| Formula | Symmetry | Case | Functional | Remark | Result |
|---|---|---|---|---|---|
| half-Heusler HfRhSb | F-43m | (111) facet, outermost layer Hf, subsurface Rh, from the bulk band edges | DFT-r2SCAN | - | EA 2.58 eV |
| 4H-silicon carbide | - | defect pair of the nitrogen interstitial and the hydrogen interstitial | DFT-r2SCAN | - | (1+/0) thermodynamic transition level above the valence band edge 0.31 eV |
| monoclinic antimony trisulfide | C2/m | sulfur interstitial, at the allowed chemical potentials that minimize its formation energy | r2SCAN+rVV10 with HSE06 band edges | - | formation energy ΔE<sub>f</sub> with the Fermi level at the center of the bandgap 0.38 eV |
| ZrAl8C7 | R-3m | (10-11) surface, ending in C over Zr and, on the other side, ending in Al over C, Al, Al, C, Al, C, Al, C, Al and C | DFT-r2SCAN | - | average surface energy of the two slab faces 2.12 J m-2; average isotropic surface stress (positive = tensile) 0.4 N/m |
| thiospinel FeRh<sub>2</sub>S<sub>4</sub> | - | (111) facet, outermost layer half a layer of Rh, subsurface S, from the bulk band edges | DFT-r2SCAN | - | valence band maximum below the vacuum level 5.80 eV |
| triclinic CdCON<sub>2</sub>H<sub>4</sub>Cl<sub>2</sub> | P-1 | missing nitrogen atom, Wyckoff position 2i (0.23, 0.84, 0.42) | r2SCAN+rVV10 with HSE06 band edges | further charges may be stable | (1+/0) thermodynamic transition level above the valence band edge 3.66 eV; donor ionization energy (1+/0) 1.60 eV |
| PdGeS3 | C2/m | Pd on Ge's site | DFT-HSE06 | - | (1+/0) thermodynamic transition level above the valence band edge 0.09 eV; donor ionization energy (1+/0) 2.13 eV; acceptor ionization energy (0/1-) 0.96 eV; (0/1-) thermodynamic transition level below the conduction band edge 1.26 eV; (1-/2-) thermodynamic transition level above the valence band edge 1.94 eV; (1-/2-) thermodynamic transition level below the conduction band edge 0.29 eV |
| FeSi-type manganese monosilicide | - | Ga at infinite dilution | DFT-r2SCAN | it replaces Si | solution energy E<sub>sol</sub> at solute saturation 0.53 eV; solute misfit volume 4.3 Å³ per solute atom |
| trigonal CF<sub>2</sub>Sc<sub>2</sub> | P-3m1 | carbon on the fluorine site, at the allowed chemical potentials that minimize its formation energy | r2SCAN+rVV10 with HSE06 band edges | further charges may be stable | E<sub>form</sub> at the VBM (q = +2) 0.35 eV; E<sub>form</sub> at the VBM (q = +1) 1.25 eV; E<sub>form</sub> at the VBM (q = -2) 6.17 eV; E<sub>form</sub> at the VBM (q = -3) 7.12 eV |
| monoclinic BaCoF<sub>6</sub>Mg | C2/c | (112) facet, outermost layer 4 F, subsurface MgCo | r2SCAN+U | - | surface energy σ 0.50 J m-2 |
| tetragonal BiFeO<sub>4</sub> | I4<sub>1</sub>md | (101) facet, outermost layer Bi, subsurface O and Fe and, on the other side, outermost layer O, subsurface BiO<sub>2</sub>, O and Fe | DFT-r2SCAN | - | average surface energy of the two slab faces 0.87 J m-2; average isotropic surface stress (positive = tensile) 1.9 N/m |
| cubic rubidium manganese trichloride | Pm-3m | (210) facet, outermost layer half a layer of RbCl, subsurface MnCl<sub>2</sub>, from the bulk band edges | r2SCAN+U | - | valence band maximum below the vacuum level 7.16 eV |
| Mg5(BO3)3F | Pnma | Si on B's site, site 8d at 0.07 0.58 0.04, in the growth that favours it most | r2SCAN with HSE06 band edges | - | E<sub>form</sub> at the VBM (q = +1) -2.90 eV; E<sub>form</sub> at the VBM (q = 0) 2.91 eV; E<sub>form</sub> at the VBM (q = -1) 7.71 eV |
| monoclinic AsLaO<sub>3</sub> | P2<sub>1</sub>/m | (10-1) facet, outermost layer As, subsurface 2 O | DFT-r2SCAN | - | mean of the two principal surface stresses (tension positive) 0.3 N/m |
| tetragonal AlInMnTe<sub>4</sub> | I-4 | (100) facet, outermost layer half a layer of Te, subsurface MnInAl, from the bulk band edges | r2SCAN+rVV10 | - | valence band maximum below the vacuum level 6.05 eV |
| monoclinic AgCoTe<sub>4</sub> | C2/m | (100) facet, outermost layer Te, subsurface Te and AgCo | r2SCAN+rVV10 | - | surface energy σ 0.40 J m-2 |